1. SiO2 on biaxially strained Si0.75Ge0.25(110) (in-plane lattice constant of Si), Si dangling bond (backed by three Si, a centre of the Pb family) near the interface, 0.9 Å into the Si0.75Ge0.25 from interface 1, total charge 0, reaction: Si• + H2S → Si-SH + H: HISS (remark: one path at one site in one model; the bonds that change differ from those named; the released atom ends up bonded, not free; the products have a lower arrangement; not checked against measurements) energy of the final state with respect to the neutral dangling bond plus free H2S 0.64 eV